Computed values

Compound	System	Theory	Remark	Result
free-standing (101) slab of tetragonal (P42/nmc) Hf0.5Zr0.5O2 with 6 cation layers	indexed on a 3.6 × 3.6 × 5.2 Å cell, Hf and Zr in alternate planes, bare, doped with 2 Ga for Hf and 1 O vacancy per 45 Å² cell, dopants in the second cation layer	r2SCAN on r2SCAN+rVV10 geometries	not checked against measurements; the doped film is only metastable	solution energy per Ga, taking up β-Ga2O3 and giving off monoclinic HfO2 0.481 eV per Ga; doping-induced change in the vacuum level difference (dopant-side surface minus opposite surface) -0.79 eV
free-standing wurtzite (P6_3mc) ZnO(0001) slab with 7 cation layers	2×2 cell, with 2 × (OH⁻ added on the positive face and H⁺ added on the negative face), doped with 1 Ga for Zn and 1 N for O per 36 Å² cell, dopants in the outermost cation layer at the polarization's positive face	one-shot HSE06 on r2SCAN+rVV10 orbitals and geometries	not checked against measurements	solution energy (taking up β-Ga2O3 and NH3 and giving off wurtzite ZnO and H2O) 0.920 eV per Ga